HfO2:Si (Pca2₁, Si on 6.25% of cation sites), (001) film with εxx = εyy = -2% in the film plane, one Hf30Si2O64 SQS supercell, all polar units switched together via the tetragonal phase by DFT-r2SCAN (remark: the same calculation in r2SCAN+rVV10 missed its lab check; the tetragonal structure is distorted; real films switch at far lower fields) → intrinsic coercive field from the path's steepest slope (forward) 17.3 MV/cm, intrinsic coercive field from the path's steepest slope (backward) 13.8 MV/cm
5-layer stack of MoS2 in AbA BcB CbC BcB AbA stacking, atomic planes listed from the bottom, A/B/C for anions and a/b/c for cations by rev-vdW-DF2 (remark: not checked against measurements) → lattice constant (fixed at the lone layer's) 3.163 Å, interlayer binding energy (per interface) 22.72 meV/Å², electrostatic potential step (vacuum above minus below) 0.0 mV, out-of-plane 2D polarization (positive upward) 0.000 pC/m
CH3NC(CH3)(O)O/Cu(111) by rev-vdW-DF2 (remark: this method missed its lab check; some starts fell apart, so it may be short-lived) → formation energy (against CH4(g), NH3(g), H2O(g) and H2(g)) 4.50 eV
AlF3/Ru(0001) by RPBE//rev-vdW-DF2 (remark: the same calculation in rev-vdW-DF2 missed its lab check on binding energies) → harmonic free energy of adsorption at 10 Pa (200 °C) 0.41 eV, harmonic free energy of adsorption at 10 Pa (300 °C) 0.66 eV, harmonic free energy of adsorption at 10 Pa (400 °C) 0.90 eV
reaction Al(C2H5)(Cp)* → Al(Cp)* + C2H5* on Al/Sc-terminated Al3Sc(111) by RPBE//rev-vdW-DF2 → activation barrier from the adsorbed reactant 0.60 eV
HF-mediated Si–Ge bond scission in the SiGe model cluster Si(GeH3)F2-GeH3 in water, 3 added explicit waters, c(etchant) = 1 mol/L, associative path instead of the lowest path located by PBE0-D3(BJ)/SMD//B3LYP-D4 (remark: this method missed its lab check; ωB97M-V's barriers for Ge and SiGe are far above those from measured etch rates) → Gibbs energy barrier at 25 °C (largest rise from the reactants or any minimum reached first) 69.8 kJ/mol
diamond cubic Si [Fd-3m], B(Si)-Vac(Si) pair, charge 0, spin 1/2, about Cs symmetry, nucleus: Si with 3 Si at 2.34 Å, with the most spin by DFT-HSE06 (remark: the isotropic part lacks core polarization) → principal ²⁹Si hyperfine value (smallest in size) -231 MHz, principal ²⁹Si hyperfine value (middle in size) -231 MHz, principal ²⁹Si hyperfine value (largest in size) -401 MHz
acid hydrolysis of the Si–N bond in the silicon nitride cluster model Si(OH)3-NH2 by H3O⁺ in aqueous solution, plus 6 explicit H2O, etchant conc. 1 M, proceeding associatively by r2SCAN-D4/SMD//B3LYP-D4 (remark: this method missed its lab check; ωB97M-V's Si-N barriers are far below those from measured etch rates) → Gibbs energy barrier at 25 °C (largest rise from the reactants or any minimum reached first) 20.7 kJ/mol, log10 of the Eyring rate per bond in s⁻¹ (25 °C, 1 mol/L of etchant) 9.2
the aqueous cleavage of the Si-H bond of Si(SiH3)3-H (a cluster model of silicon) by F⁻, 3 further explicit waters, etchant at 1 mol/L, direct path with no adduct by PBE0-D3(BJ)/SMD//B3LYP-D4 (remark: this method missed its lab check; the change with temperature is unreliable) → log10 of the Eyring rate per bond in s⁻¹ (80 °C, 1 mol/L of etchant) -8.1
polar orthorhombic (Pca21) HfO2 with Be on 3.12% of the cation sites and compensating vacancies on 1.56% of the O sites, 0 GPa, one Hf31BeO63 quasirandom supercell, spatially uniform +P to −P switching, tetragonal pathway by DFT-PBEsol (remark: the same calculation in r2SCAN+rVV10 missed its lab check; the tetragonal structure is distorted; real films switch at far lower fields) → intrinsic coercive field from the path's steepest slope (forward) 13.9 MV/cm, intrinsic coercive field from the path's steepest slope (backward) 13.2 MV/cm
gaseous Ti(OiPr)4, name: tetraisopropoxotitanium (TTIP) by binary-encounter-Bethe (BEB) theory on Hartree-Fock orbitals with an ωB97M-V threshold (remark: not checked against measurements; Hartree-Fock's electronic state may differ from DFT's) → total electron-impact ionization cross section at 10 eV 0.0877 Å², total electron-impact ionization cross section at 12 eV 0.424 Å², total electron-impact ionization cross section at 15 eV 2.80 Å², total electron-impact ionization cross section at 20 eV 10.9 Å², total electron-impact ionization cross section at 30 eV 24.0 Å², total electron-impact ionization cross section at 50 eV 35.9 Å²
gas-phase ion-pair formation e⁻ + MgEt(NH2) → Mg(NH2)⁻ + C2H5⁺ + e⁻ by PBE0-D3(BJ)//ωB97X-D3(BJ) (remark: not checked against measurements) → thermochemical threshold energy at 0 K 9.41 eV